According to harmonic transition-state theory on optB88-vdW//rev-vdW-DF2, the step RuCl$_{2}$* + H* → RuCl* + HCl* on RuAl(100) with Al termination (remark: the same calculation in rev-vdW-DF2 missed its lab check on barriers; only an estimate, as no saddle converged) has a log10 of the forward rate constant in site⁻¹ s⁻¹ at 200 °C and unit coverages of -3.1, a log10 of the forward rate constant in site⁻¹ s⁻¹ at 300 °C and unit coverages of -0.1, a log10 of the forward rate constant in site⁻¹ s⁻¹ at 400 °C and unit coverages of 2.1 and a log10 of the reverse rate constant in s⁻¹ at 300 °C, per site at unit coverages of 10.7.